Calculated properties

Q: What does r²SCAN give for Si(111) with a Mo₃Si overlayer, with Au segregation?
A: The interface energy is 1.15 J/m².

Task: estimate the r2SCAN with HSE06 band edges result for 6H-SiC(0001) with a Pt₂Te₃ overlayer (remark: this method failed its lab check).
Answer: electron barrier 0.67 eV and hole barrier 2.24 eV

Q: What does r2SCAN+rVV10 with HSE06 band edges give for the tetragonal ZrO₂(101)/hexagonal MoS₂(0001) interface?
A: The valence offset (film less substrate) is -2.47 eV and the conduction offset (film less substrate) is 1.78 eV.

Task: estimate the r2SCAN+rVV10 with HSE06 band edges result for tetragonal HfO₂(001) covered by TbZn(100) (remark: this method failed a lab check: a barrier's change between two metals on one substrate; 4f levels left out).
Answer: electron barrier 1.44 eV and hole barrier 4.86 eV

Q: What does r2SCAN+rVV10 give for SnS(100) on a HfPdSn(110) substrate?
A: The work of separation is 1.37 J/m², the shortest distance across is 2.43 Å and the interface dipole is -0.34 eV.

Q: What does a dielectric-dependent hybrid + spin-orbit coupling give for the YScₓLu₁₋ₓO₃ (x = 0.5)/SrSnO₃ heterojunction on YSc₀.₅Lu₀.₅O₃(001) (remark: this method failed a lab check: barrier for electrons)?
A: The electron barrier from the first layer into the second is -3.254 eV.

Q: What does r2SCAN with HSE06 band edges give for ZrCu5 on diamond(111) (remark: this method failed its lab check)?
A: The electron barrier is 4.13 eV and the hole barrier is 1.17 eV.

Q: What does r2SCAN+rVV10 with HSE06 band edges give for CuAlTe₂(110) covered by hexagonal NbN(10-10) (remark: this method failed a lab check: a barrier's change between two metals on one substrate)?
A: The electron barrier is 1.66 eV and the hole barrier is 0.45 eV.

Q: What does r²SCAN give for crystalline CuPt on amorphous ZrO2 with 4.5 O/nm² between them (remark: a learned potential made the glass)?
A: The work function of the parted electrode is 6.242 eV and the unrelaxed work of separation is 2.025 J/m².

Task: estimate the r2SCAN+rVV10 result for baddeleyite-structured HfO₂(−111) with a Mg(0001) overlayer.
Answer: spacing 1.57 Å

Task: estimate the r²SCAN result for Al in place of Si at the interface of Pt2Si(001) on Si(001) (1.69×10¹⁴ per cm²) (remark: an idealized interface; this method failed its lab check).
Answer: shift of the electron barrier (doped less clean) 0.20 eV

Task: estimate the r2SCAN+rVV10 with HSE06 band edges result for the ZnGeAs₂(110)/YNiBi(110) interface.
Answer: valence offset (film less substrate) -0.31 eV and conduction offset (film less substrate) 0.49 eV

Q: What does r2SCAN+rVV10 give for V₃Ge(100) on an AgYTe₂(100) substrate?
A: The shortest distance across is 2.61 Å and the interface dipole is -1.19 eV.

Q: What does r²SCAN give for a crystalline Ta₃ZrN₄/a-ZrO₂ stack, interfacial oxygen 4.5 nm⁻² (remark: a learned potential made the glass; this method failed its lab check)?
A: The effective work function is 4.314 eV.

Q: What does r2SCAN+rVV10 give for Ca₃WO₆(001) on a CuCl(110) substrate?
A: The work of separation is 1.13 J/m², the shortest distance across is 1.81 Å and the interface dipole is -1.49 eV.

Q: What does r2SCAN+rVV10 give for Ir(001) on Zr-ended Zr2SnC(0001) (211 MAX structure) (remark: this method failed its lab check)?
A: The work of separation is 6.01 J/m² and the work of adhesion (at most twice the metal's surface energy) is 6.01 J/m².

Q: What does r2SCAN+rVV10 give for Cu₃Ge(001) on a MgGeO₃(110) substrate?
A: The shortest distance across is 2.00 Å and the interface dipole is 0.65 eV.

Q: What does r2SCAN with HSE06 band edges give for Hf3Rh5 on 6H-SiC(000-1) (remark: this method failed its lab check)?
A: The electron barrier is 0.96 eV and the hole barrier is 1.95 eV.

Q: What does r2SCAN with HSE06 band edges give for GaN(000-1) with a PtGe₂ overlayer (remark: this method failed its lab check)?
A: The electron barrier is 0.98 eV and the hole barrier is 2.17 eV.

Task: estimate the r2SCAN+rVV10 result for ZrSi₂(001) on a SiTe₂(01-11) substrate.
Answer: work of separation 1.65 J/m², shortest distance across 2.49 Å and contact potential -0.31 eV

Q: What does HSE06 + spin-orbit coupling give for GaAs0.6875Sb0.3125/ZnSe0.5Te0.5 on ZnSe0.5Te0.5(110) (remark: this method failed a lab check: barrier for electrons)?
A: The electron barrier from the first layer into the second is 0.588 eV.

Task: estimate the r2SCAN+rVV10 with HSE06 band edges result for the hexagonal GaN(10-10)/CaCrO₄(110) interface.
Answer: valence offset (film less substrate) 2.26 eV and conduction offset (film less substrate) 1.90 eV

Task: estimate the r²SCAN result for a crystalline V₃TiN₄/a-ZrO₂ stack, interfacial oxygen 7 nm⁻² (remark: a learned potential made the glass; this method failed its lab check).
Answer: effective work function 4.058 eV

Task: estimate the r2SCAN+rVV10 result for PtCoO₂(11−20) with a Ce(111) overlayer.
Answer: spacing 1.51 Å

Q: What does r2SCAN+rVV10 give for KBr(001) with a Sn(100) overlayer (remark: this method failed a lab check: a work of adhesion's change between two substrates)?
A: The work of separation is 0.26 J/m², the work of adhesion (at most twice the metal's surface energy) is 0.26 J/m² and the contact angle is 124 degrees.

Task: estimate the r2SCAN+rVV10 with HSE06 band edges result for Pd(111) on Bi2O3(010) (bismite structure).
Answer: electron barrier 1.70 eV

Task: estimate the r²SCAN result for RuB2 on α-Ga2O3(11-20).
Answer: interface energy 0.95 J/m²

Q: What does r2SCAN+rVV10 with HSE06 band edges give for hexagonal CdS(10-10) covered by bcc W(110) (remark: this method failed a lab check: a barrier's change between two metals on one substrate)?
A: The electron barrier is 0.02 eV and the hole barrier is 2.18 eV.

Q: What does r2SCAN+rVV10 give for Ta₂O₅(111) with a Pd(001) overlayer?
A: The spacing is 1.69 Å.

Q: What does HSE06 + spin-orbit coupling give for the In₀.₄₃₇₅Al₀.₀₆₂₅Ga₀.₅As/InP heterojunction on InP(001)?
A: The electron barrier from the first layer into the second is 0.205 eV, the hole barrier from the first layer into the second is 0.428 eV, the calculated first layer's gap is 0.751 eV and the calculated second layer's gap is 1.384 eV.

Q: What does r2SCAN+rVV10 with HSE06 band edges give for Pm-3m LaZn(100) on Fm-3m CaO(100) (remark: this method failed a lab check: a barrier's change between two metals on one substrate)?
A: The electron barrier is 1.68 eV and the hole barrier is 3.63 eV.

Q: What does r2SCAN with HSE06 band edges give for AlP(001) with a ScPd₂Ga overlayer (remark: this method failed its lab check)?
A: The electron barrier is 0.28 eV and the hole barrier is 1.98 eV.